Calculated properties

Crystal; Space group; System; Theory; Result
IrCo2Ni8; C2/m; uniaxially strained by -1% along [010]; r²SCAN; magnetic moment per atom 0.93 μB/atom
C8H26In2N4; P-1; -; r2SCAN+rVV10; volume 8.8 Å3/atom
Mn2Cu9Sb; P4/mmm; external pressure of 3 GPa; GGA-PBEsol; theoretical energy gap 0.00 eV
B19 TiAu; -; -; PBEsol+DMFT; "maximum dynamically screened moment of a d shell in the paramagnetic state 0.588 μB; largest instantaneous d-shell magnetic moment 1.746 μB; mass enhancement m*/m 1.629"